Relaxed structures from a DFT study of N on P's site next to a vacancy of P in InP (F-43m)

They can include metastable forms and reference structures, such as a clean host or a free molecule. Learned potentials proposed many of the starting structures, and made any amorphous part.

A periodic cell (In128NP126, charge +3), relaxed in r2SCAN:
255
Lattice="-11.8135 11.8135 11.8135 11.8135 -11.8135 11.8135 11.8135 11.8135 -11.8135" pbc="T T T"
P 10.326 10.326 -7.394
In 5.912 5.902 -5.901
In 8.855 8.843 -5.909
In 14.778 8.826 -5.921
In 11.82 11.742 -5.899
In 8.787 14.774 -5.899
P 10.291 13.245 -4.478
P 13.286 4.433 -4.428
P 10.329 7.374 -4.431
P 7.36 10.314 -4.445
P 13.289 10.291 -4.43
P 7.337 16.243 -4.43
In 5.91 2.956 -2.956
In 11.809 2.959 -2.951
In 17.722 2.963 -2.957
In 8.853 5.899 -2.95
In 14.762 5.904 -2.95
In 2.95 17.716 -2.95
In 5.89 8.844 -2.948
In 11.798 8.828 -2.939
In 8.803 11.757 -2.938
In 5.874 14.752 -2.939
P 1.475 1.476 -1.476
P 7.382 1.486 -1.468
P 13.288 1.486 -1.474
P 4.433 4.433 -1.479
P 10.33 4.431 -1.47
P 16.243 4.431 -1.477
P 1.479 7.387 -1.479
P 7.381 7.382 -1.475
P 13.281 7.372 -1.462
P 4.428 10.334 -1.474
P 10.334 10.33 -1.473
P 1.477 13.284 -1.469
P 7.376 13.288 -1.473
P 4.418 16.235 -1.462
P 1.477 19.197 -1.477
In 5.911 0.016 0.016
In 11.81 0.017 0.001
In 2.966 2.945 -0.016
In 20.671 2.949 -0.013
In 8.857 2.959 0.009
In 14.766 2.96 0.002
In 5.898 5.913 -0.002
In 11.794 5.902 0.022
In 8.853 8.848 0.012
In 14.768 8.845 0
In 2.959 8.852 -0.001
In 0.005 11.811 0.01
In 5.894 11.807 0.012
In 11.805 11.77 0.042
In 2.948 14.748 0.022
In 8.816 14.759 0.042
In 0.006 17.72 0.002
In 5.891 17.722 0
P 16.242 1.453 1.449
P 7.388 -1.473 1.479
P 13.282 -1.472 1.471
P 4.435 1.508 1.512
P 10.332 1.484 1.483
P 22.145 1.472 1.473
P 1.482 4.436 1.453
P 13.286 4.43 1.48
P 19.184 4.415 1.464
P 7.381 4.454 1.488
P -1.446 7.388 1.512
P 4.433 7.386 1.493
P 10.311 7.378 1.508
P 1.5 10.335 1.488
P 7.384 10.338 1.48
P -1.47 13.286 1.483
P 4.425 13.265 1.508
P 1.476 16.241 1.48
P 1.461 22.138 1.464
In 2.966 -0.044 2.914
In 20.666 -0.006 2.944
In 17.703 2.938 2.938
In 0.009 2.963 2.896
In 2.941 5.895 2.926
In -0.016 20.657 2.938
In 11.815 -2.953 2.953
In 17.72 -2.953 2.955
In 8.862 0.005 2.955
In 14.767 0.003 2.951
In 5.935 2.994 2.977
In 11.811 2.959 2.958
In 8.827 5.915 3.007
In 14.761 5.906 2.951
In 11.813 8.85 2.962
In 0.04 8.888 2.978
In 5.916 8.87 2.963
In -2.949 11.815 2.955
In 2.961 11.781 3.007
In 8.858 11.812 2.958
In 0.005 14.765 2.958
In 5.896 14.767 2.962
In -2.95 17.721 2.952
In 2.952 17.715 2.952
P 13.288 -4.425 4.432
P 4.433 -1.483 4.432
P 10.336 -1.474 4.426
P 16.236 -1.481 4.424
P 1.438 1.448 4.409
P 7.379 1.487 4.446
P 13.286 1.477 4.426
P 19.185 1.466 4.42
P -1.506 4.391 4.409
P 10.337 4.441 4.439
P 16.237 4.419 4.419
P 13.295 7.383 4.434
P -1.467 10.333 4.446
P 10.348 10.345 4.424
P -4.428 13.29 4.426
P 1.487 13.291 4.439
P 7.391 13.302 4.424
P -1.477 16.24 4.426
P 4.429 16.249 4.434
P 1.466 19.191 4.419
P 4.448 4.55 4.514
P 1.597 7.402 4.515
P 7.328 7.397 4.496
P 4.443 10.282 4.497
In 3.27 2.642 5.602
In -0.312 6.224 5.602
In 11.818 -5.907 5.91
In 8.875 -2.964 5.9
In 14.761 -2.948 5.912
In 5.951 -0.049 5.904
In 11.803 0.013 5.905
In 17.702 -0.004 5.904
In 8.843 2.992 5.907
In 14.761 2.951 5.905
In 11.822 5.91 5.916
In 17.685 5.918 5.892
In -3.003 8.905 5.903
In 8.882 8.868 5.896
In 0.039 11.798 5.907
In 5.914 11.836 5.896
In -2.941 14.757 5.905
In 2.957 14.776 5.916
In -0.003 17.715 5.905
In 5.798 6.12 6.122
In 3.167 8.752 6.122
P 7.389 -7.379 7.384
P 4.438 -4.439 7.387
P 10.343 -4.432 7.386
P 16.236 -4.437 7.379
P 7.405 -1.496 7.399
P 13.28 -1.468 7.38
P 4.467 1.446 7.431
P 10.318 1.5 7.38
P 16.233 1.469 7.383
P 13.292 4.426 7.386
P 7.355 4.509 7.38
P -1.507 7.42 7.432
P 10.343 7.39 7.383
N 4.517 7.47 7.403
P 1.555 10.309 7.38
P 7.377 10.331 7.351
P -4.45 10.359 7.399
P -7.386 13.297 7.386
P -1.454 13.272 7.38
P 4.436 13.297 7.383
P 10.327 13.281 7.383
P -4.422 16.234 7.38
In 5.861 8.814 8.707
In 2.947 -0.068 8.847
In -3.022 5.901 8.847
In 8.863 -5.904 8.859
In 14.761 -5.912 8.857
In 5.916 -2.97 8.867
In 11.815 -2.95 8.857
In 8.877 0.001 8.862
In 14.758 -0.007 8.863
In 11.819 2.95 8.862
In 5.978 2.978 8.852
In 8.886 5.916 8.874
In -5.924 8.87 8.867
In 0.024 8.933 8.852
In 11.823 8.863 8.857
In -8.858 11.817 8.859
In -2.953 11.831 8.862
In 2.962 11.839 8.874
In 8.85 11.804 8.862
In 3.47 6.425 8.962
In -0.338 2.616 9.172
P 10.336 -7.384 10.337
P 4.438 -1.486 10.342
P 10.345 -1.478 10.346
P 7.391 1.476 10.338
P 10.345 4.428 10.34
P 4.44 4.477 10.257
P -4.44 7.392 10.342
P 1.523 7.394 10.257
P 7.336 7.392 10.274
P -1.478 10.345 10.338
P 4.438 10.29 10.274
P 10.332 10.332 10.328
P 7.378 13.286 10.328
P 7.4 -4.43 10.353
P 1.517 1.45 10.354
P -1.504 4.471 10.354
P -7.384 10.354 10.353
In 5.901 -5.903 11.807
In 11.805 -5.893 11.797
In 8.875 -2.948 11.829
In 5.911 0.002 11.812
In 2.948 3.019 11.807
In 8.877 2.951 11.815
In 0.065 5.902 11.807
In 5.941 5.92 11.826
In -8.857 8.855 11.806
In -2.952 8.864 11.812
In 2.966 8.895 11.826
In 8.833 8.863 11.781
In 5.909 11.786 11.781
In 11.808 11.812 11.801
P 4.432 -4.433 13.293
P 1.492 -1.49 13.301
P 7.387 -1.472 13.293
P -1.474 1.48 13.288
P 4.427 1.509 13.252
P -4.444 4.446 13.301
P 1.487 4.441 13.309
P 7.388 4.422 13.284
P -7.387 7.386 13.293
P -1.445 7.381 13.252
P 4.43 7.384 13.278
P 10.312 7.383 13.263
P 7.377 10.331 13.281
In 8.816 -5.894 14.727
In 5.898 -2.943 14.761
In 2.957 0.024 14.754
In -0.004 2.95 14.779
In 5.906 2.956 14.767
In -2.931 5.911 14.754
In 2.971 5.925 14.788
In -5.897 8.852 14.761
P 7.376 -4.427 16.245
P 4.427 -1.462 16.232
P 1.481 1.482 16.242
P -1.473 4.435 16.242
P 4.434 4.429 16.245
P -4.416 7.381 16.232
P 7.379 7.377 16.237
In 2.95 -2.94 17.714
In 0.005 0.005 17.723
In 5.895 0.015 17.713
In -2.949 2.959 17.723
In 2.953 2.958 17.723
In -5.895 5.904 17.714
P 4.42 -4.421 19.2
P 1.48 -1.47 19.197
P 1.471 4.425 19.198
In -0.006 2.948 20.672

A periodic cell (In128NP126, charge +3), relaxed in HSE06:
255
Lattice="-11.8042 11.8042 11.8042 11.8042 -11.8042 11.8042 11.8042 11.8042 -11.8042" pbc="T T T"
P 13.254 10.328 -10.319
P 10.325 13.277 -10.311
In 11.794 8.885 -8.8
In 8.843 11.795 -8.842
P 13.267 7.376 -7.369
P 10.314 10.384 -7.31
P 7.433 13.266 -7.31
In 11.799 5.892 -5.893
In 17.692 5.911 -5.904
In 8.844 8.83 -5.912
In 14.715 8.868 -5.903
In 5.916 17.667 -5.903
In 11.589 11.913 -5.685
In 8.961 14.541 -5.685
P 7.381 10.333 -4.459
P 13.282 4.423 -4.425
P 4.433 7.385 -4.427
P 10.32 7.37 -4.427
P 16.206 7.394 -4.43
P 13.199 10.356 -4.43
N 10.244 13.196 -4.402
P 7.404 16.151 -4.43
P 4.443 19.157 -4.431
In 8.896 11.847 -3.105
In 2.955 5.906 -2.954
In 8.849 5.891 -2.955
In 14.756 5.895 -2.95
In 11.808 2.953 -2.949
In 17.712 2.959 -2.948
In 11.792 8.827 -2.937
In 5.91 8.861 -2.949
In 5.875 14.744 -2.937
P 7.36 1.475 -1.461
P 13.287 1.486 -1.462
P 19.184 1.477 -1.473
P 4.425 4.427 -1.475
P 10.328 4.425 -1.478
P 16.234 4.425 -1.47
P 1.475 7.377 -1.476
P 7.38 7.38 -1.484
P 13.279 7.368 -1.474
P 4.429 10.332 -1.484
P 10.318 10.374 -1.538
P 7.423 13.269 -1.538
P 4.416 16.231 -1.474
P 1.473 19.186 -1.47
In 5.886 -0.007 0.014
In 11.802 0.014 -0.001
In 17.713 0.012 0.013
In 2.958 2.937 -0.016
In 8.858 2.946 -0.009
In 14.772 2.955 0.021
In 5.902 5.905 -0.013
In 11.803 5.895 0.001
In 17.706 5.896 0.007
In 14.756 8.835 0
In 2.954 8.854 -0.013
In 8.848 8.878 -0.032
In 5.926 11.8 -0.032
In 11.789 11.765 0.015
In 8.814 14.741 0.014
In 2.943 14.755 0.001
In 0.003 17.724 0.021
In 5.884 17.708 0
In 2.944 20.657 0.007
P 10.328 7.4 1.448
P 4.448 13.279 1.448
P 13.263 -1.462 1.487
P 19.181 -1.476 1.48
P 4.395 1.469 1.509
P 10.325 1.477 1.477
P 16.254 1.48 1.506
P 1.469 4.42 1.453
P 7.39 4.441 1.461
P 13.282 4.426 1.479
P 19.18 4.402 1.485
P -1.483 7.347 1.509
P 4.429 7.381 1.472
P 16.233 7.37 1.481
P 1.489 10.342 1.46
P 7.381 10.333 1.466
P -1.474 13.277 1.477
P 10.326 13.278 1.462
P 1.474 16.233 1.479
P -1.471 19.206 1.506
P 4.418 19.184 1.481
In 8.861 -0.012 2.943
In 5.948 2.937 2.907
In 0.011 2.963 2.924
In 11.808 2.951 2.949
In 2.939 5.891 2.895
In 8.869 5.915 2.935
In 11.802 8.848 2.949
In -0.015 8.899 2.907
In 5.907 8.858 2.942
In 2.964 11.82 2.935
In -0.001 14.759 2.949
In 5.896 14.754 2.949
In 17.707 -2.949 2.956
In 2.91 -0.033 2.97
In 14.754 0.01 2.96
In 17.738 2.942 3.004
In 14.756 5.896 2.955
In 8.851 11.802 2.952
In -2.941 17.706 2.96
In 2.944 17.708 2.955
P 4.415 -1.473 4.441
P 10.33 -1.492 4.415
P 16.219 -1.484 4.421
P 7.383 1.471 4.427
P 13.273 1.475 4.43
P 10.333 4.436 4.416
P 16.229 4.414 4.435
P 4.456 4.462 4.402
P -4.425 7.367 4.441
P 1.51 7.408 4.402
P 7.387 7.386 4.416
P 13.282 7.376 4.422
P -1.481 10.335 4.427
P 4.435 10.338 4.416
P 10.334 10.332 4.42
P 1.484 13.285 4.416
P 7.38 13.285 4.42
P -1.476 16.225 4.43
P 4.424 16.234 4.422
P 1.356 1.454 4.508
P -1.498 4.308 4.508
In 3.273 2.62 5.585
In -0.331 6.225 5.585
In 8.864 -2.969 5.894
In 14.749 -2.956 5.905
In 5.953 -0.049 5.897
In 11.805 -0.013 5.896
In 17.683 -0.009 5.892
In 8.886 2.938 5.886
In 14.745 2.946 5.911
In 5.972 5.893 5.909
In 11.809 5.904 5.9
In 14.764 8.84 5.9
In -3.001 8.904 5.897
In 2.941 8.924 5.91
In 8.869 8.857 5.899
In -0.013 11.837 5.886
In 5.905 11.821 5.899
In -2.965 14.757 5.896
In 2.952 14.76 5.9
P 4.472 7.424 7.331
P 7.368 -7.369 7.374
P 13.283 -7.374 7.378
P 10.33 -4.435 7.379
P 7.397 -1.5 7.392
P 13.274 -1.483 7.377
P 4.458 1.435 7.423
P 10.336 1.466 7.38
P 16.223 1.468 7.377
P 7.422 4.427 7.377
P 13.276 4.429 7.379
P -1.517 7.409 7.423
P 10.338 7.385 7.376
P -4.452 10.348 7.392
P 1.475 10.373 7.377
P 7.401 10.352 7.362
P -1.485 13.287 7.38
P 4.433 13.289 7.376
P -4.435 16.226 7.377
In 11.808 -8.848 8.85
In 8.848 -5.905 8.85
In 2.924 -0.072 8.843
In 14.744 -0.004 8.849
In 5.969 2.957 8.838
In -3.024 5.876 8.843
In 0.005 8.92 8.838
In 5.899 -2.969 8.854
In 11.8 -2.955 8.852
In 8.868 -0.011 8.859
In 11.806 2.955 8.855
In 8.885 5.917 8.867
In 14.748 5.904 8.854
In -5.921 8.851 8.854
In 5.961 8.912 8.868
In 11.811 8.859 8.856
In -2.963 11.82 8.859
In 2.965 11.836 8.867
In 8.869 11.821 8.858
In -5.907 14.752 8.852
In -0.528 2.424 8.968
In 3.299 6.25 9.177
P 10.324 -7.381 10.326
P 7.376 -4.436 10.336
P 4.424 -1.484 10.328
P 10.327 -1.493 10.343
P 1.426 1.462 10.25
P 7.385 1.467 10.333
P 13.277 1.476 10.327
P -1.49 4.378 10.25
P 4.454 4.387 10.347
P 10.339 4.435 10.342
P -4.436 7.376 10.328
P 1.435 7.406 10.347
P 7.384 7.38 10.333
P -7.388 10.328 10.336
P -1.485 10.337 10.333
P 4.429 10.335 10.333
P 10.329 10.331 10.331
In 11.797 -11.796 11.803
In 8.861 -8.86 11.803
In 11.789 -5.894 11.788
In 8.846 -2.966 11.818
In 5.897 -0.004 11.801
In 11.798 0.006 11.795
In 8.867 2.949 11.803
In 2.885 2.956 11.798
In 0.004 5.836 11.798
In 5.948 5.91 11.848
In -2.956 8.849 11.801
In 2.958 8.899 11.848
In 8.865 8.861 11.817
P 4.393 1.478 13.241
P -1.474 7.345 13.241
P 1.481 -1.483 13.274
P 7.37 -1.479 13.281
P -4.435 4.433 13.274
P 1.463 4.414 13.297
P 7.391 4.41 13.291
P 4.423 7.374 13.277
P -4.431 10.322 13.281
In 8.84 0.008 14.748
In 5.878 2.946 14.743
In -0.005 8.829 14.742
In 8.82 -5.943 14.774
In 5.897 -2.956 14.755
In 2.947 -0.001 14.754
In -0.02 2.932 14.775
In -2.953 5.898 14.754
In 2.954 5.905 14.767
In -5.908 8.849 14.755
P 4.424 -1.479 16.226
P 1.475 1.47 16.231
P 7.361 1.477 16.219
P -1.482 4.427 16.231
P 4.42 4.421 16.228
P -4.43 7.376 16.226
P 1.47 7.372 16.228
P 7.369 7.366 16.225
In 0.004 -0.006 17.71
In 5.884 0.011 17.699
In -2.958 2.956 17.71
In 2.944 2.951 17.708
In -0.001 5.896 17.708
In 5.896 5.896 17.709
P 1.484 -1.484 19.178
P -1.469 1.482 19.177
P 4.418 1.477 19.184
In 2.947 -0.004 20.654
P 1.471 1.472 22.13

A periodic cell (In128NP126, charge +1), relaxed in r2SCAN:
255
Lattice="-11.8135 11.8135 11.8135 11.8135 -11.8135 11.8135 11.8135 11.8135 -11.8135" pbc="T T T"
P 13.282 10.338 -10.336
P 10.279 10.297 -7.392
In 8.704 8.801 -6.009
In 14.762 8.857 -5.911
In 11.776 11.786 -5.917
In 8.856 14.764 -5.908
P 10.258 7.387 -4.501
P 7.353 10.318 -4.458
P 13.272 10.328 -4.44
P 10.332 13.287 -4.43
P 4.433 19.191 -4.422
In 11.81 2.956 -2.953
In 17.717 2.967 -2.963
In 8.807 5.903 -3.009
In 14.757 5.911 -2.962
In 5.895 8.814 -2.994
In 11.763 8.845 -2.999
In 2.957 11.817 -2.956
In 8.845 11.796 -2.976
In 5.912 14.757 -2.966
In 5.922 2.953 -2.948
In 2.953 5.91 -2.95
In 2.951 17.719 -2.946
P 1.483 1.481 -1.479
P 13.294 1.48 -1.473
P 19.214 1.507 -1.495
P 4.431 4.425 -1.478
P 10.304 4.438 -1.512
P 16.239 4.439 -1.483
P 1.481 7.386 -1.474
P 7.371 7.372 -1.487
P 13.262 7.39 -1.505
P 4.436 10.316 -1.503
P 10.324 10.329 -1.493
P 7.395 13.289 -1.485
P 4.433 16.235 -1.483
P 1.471 19.197 -1.472
In 5.91 -0.001 0.001
In 17.746 0.031 -0.026
In 8.878 2.942 0
In 2.957 2.954 0.005
In 14.772 2.959 0.002
In 0.004 5.909 0.002
In 5.905 5.898 0.003
In 11.794 5.907 -0.025
In 14.757 8.849 -0.015
In 2.955 8.868 0.001
In 8.851 8.853 -0.011
In 5.91 11.805 -0.018
In 11.81 11.797 -0.012
In 2.953 14.767 -0.001
In 5.907 17.717 -0.005
P 4.43 1.471 1.48
P 10.368 1.455 1.47
P 16.244 1.476 1.473
P 22.129 1.461 1.478
P 1.47 4.422 1.481
P 7.391 4.419 1.475
P 13.28 4.44 1.462
P -1.477 7.385 1.478
P 4.428 7.383 1.477
P 10.33 7.382 1.469
P 1.468 10.347 1.475
P 7.386 10.337 1.471
P 13.285 10.326 1.47
P 4.432 13.283 1.465
P 1.472 16.243 1.476
In 8.89 -0.018 2.95
In 20.631 -0.027 2.947
In 11.812 2.963 2.947
In 17.716 2.96 2.943
In 14.763 5.905 2.949
In 5.904 14.765 2.946
In 2.947 -0.001 2.957
In 14.754 0.018 2.972
In -0.014 2.941 2.955
In 5.913 2.944 2.953
In -2.952 5.907 2.958
In 2.945 5.907 2.953
In 8.856 5.908 2.95
In -0.015 8.877 2.955
In 5.904 8.865 2.951
In 11.808 8.853 2.951
In 2.947 11.823 2.951
In 8.863 11.813 2.952
In -0.014 14.783 2.961
In 2.951 17.723 2.951
In -0.013 20.672 2.952
P 4.428 -1.478 4.429
P 10.384 -1.508 4.419
P 16.238 -1.521 4.362
P 1.456 1.462 4.437
P 7.398 1.461 4.423
P 13.283 1.498 4.437
P 19.188 1.479 4.423
P -1.476 4.431 4.436
P 4.428 4.425 4.427
P 10.332 4.433 4.429
P 16.247 4.437 4.434
P 1.467 7.393 4.427
P 7.388 7.393 4.429
P 13.288 7.382 4.431
P 4.428 10.345 4.426
P -1.5 10.362 4.433
P 10.363 10.36 4.43
P 1.466 13.296 4.431
P 7.386 13.294 4.424
P 4.429 16.243 4.429
P -1.516 16.258 4.419
P 1.468 19.195 4.426
P -4.41 7.386 4.451
In 5.904 -5.899 5.904
In 11.814 -5.918 5.929
In 8.87 -2.952 5.895
In 14.8 -2.94 5.92
In 5.911 -0.003 5.902
In 11.819 0.004 5.905
In 17.706 -0.029 5.858
In 8.862 2.947 5.901
In 2.943 2.952 5.904
In 14.766 2.964 5.916
In -5.894 5.905 5.917
In 0.002 5.911 5.912
In 5.904 5.911 5.896
In 11.814 5.903 5.907
In 14.772 8.85 5.911
In -2.917 8.852 5.939
In 2.953 8.864 5.899
In 8.871 8.877 5.898
In -5.89 11.795 5.915
In 0 11.81 5.914
In 5.903 11.824 5.902
In -2.963 14.764 5.914
In 2.949 14.766 5.91
In -0.022 17.721 5.895
P 16.243 -4.504 7.323
P -4.506 16.246 7.307
P 7.387 -7.374 7.375
P 4.429 -4.421 7.386
P 10.346 -4.424 7.382
P 7.389 -1.478 7.38
P 13.297 -1.478 7.378
P 4.421 1.472 7.381
P 10.333 1.474 7.387
P 16.248 1.462 7.362
P -4.408 4.435 7.4
P 1.483 4.44 7.395
P 7.378 4.43 7.378
P 13.277 4.43 7.4
P -1.416 7.395 7.439
P 4.431 7.387 7.378
P 10.338 7.392 7.381
P -4.415 10.327 7.396
P 1.487 10.333 7.395
P 7.393 10.351 7.374
P -7.356 13.31 7.36
P -1.479 13.291 7.383
P 4.426 13.286 7.393
P 1.463 16.249 7.375
In 5.908 2.944 8.847
In 8.872 5.897 8.843
In 5.889 8.896 8.836
In 8.865 -5.907 8.859
In 5.907 -2.944 8.867
In 11.822 -2.948 8.864
In 2.945 -0.015 8.855
In 8.857 0 8.864
In 0 2.955 8.859
In 11.794 2.953 8.877
In -2.918 5.908 8.882
In 2.939 5.941 8.868
In -5.903 8.855 8.867
In 0.093 8.852 8.947
In 11.817 8.866 8.863
In -2.935 11.804 8.869
In 2.955 11.802 8.882
In 8.868 11.828 8.853
P 10.369 -7.381 10.312
P 7.388 -4.426 10.335
P 10.335 -1.473 10.339
P 1.477 1.473 10.336
P 7.365 1.477 10.347
P 13.285 1.476 10.339
P 4.398 4.426 10.34
P -4.418 7.38 10.343
P 7.397 7.428 10.312
P -7.383 10.35 10.324
P 10.336 10.345 10.332
P -4.418 13.284 10.338
P 4.43 -1.46 10.355
P 10.299 4.426 10.369
P -1.416 4.45 10.378
P -1.452 10.326 10.352
P 4.448 10.33 10.367
P 1.645 7.435 10.487
In 6.041 5.806 11.662
In 11.812 -11.806 11.812
In 8.881 -8.846 11.802
In 5.909 -5.906 11.809
In 8.86 -2.951 11.817
In 11.798 0.012 11.818
In 2.967 2.902 11.832
In -2.94 2.963 11.807
In 0.079 5.947 11.85
In 11.805 5.908 11.819
In -8.863 8.87 11.809
In -2.941 8.855 11.82
In 8.864 8.894 11.832
In 0.051 11.778 11.82
In 5.902 0.017 11.855
In 8.801 2.956 11.852
In 3.294 8.771 12.082
P 7.392 -7.379 13.283
P 4.428 -4.43 13.286
P 7.378 -1.479 13.302
P -1.467 1.474 13.282
P 10.31 1.493 13.304
P -4.426 4.428 13.286
P 1.562 4.42 13.343
P -7.385 7.386 13.282
P -1.459 7.373 13.3
P 10.318 7.381 13.29
P -4.421 10.333 13.29
P 1.561 10.291 13.288
P 7.322 10.309 13.282
P 4.432 1.506 13.365
P 7.269 4.436 13.384
In 5.595 8.749 14.432
In 0.059 8.831 14.739
In 5.91 -2.966 14.779
In 2.943 -0.024 14.771
In 8.811 0.035 14.779
In 0.002 2.926 14.778
In -2.952 5.901 14.768
In 8.814 5.943 14.773
In -5.906 8.86 14.762
In 5.7 3.084 14.963
In 2.919 5.479 15.208
P 7.133 7.351 16.082
P -1.463 4.43 16.24
P -4.426 7.385 16.238
P 4.434 -1.485 16.251
P 1.546 1.523 16.251
P 7.316 1.536 16.251
N 4.415 4.365 16.3
P 1.552 7.337 16.255
In 5.729 5.739 17.541
In 3.122 3.037 17.636
In 0.038 0.03 17.72
In -2.953 2.957 17.716
P 1.546 4.422 19.144
P 1.484 -1.475 19.193
P -1.463 1.487 19.186
In 0.04 2.954 20.64
In 2.953 0.019 20.655
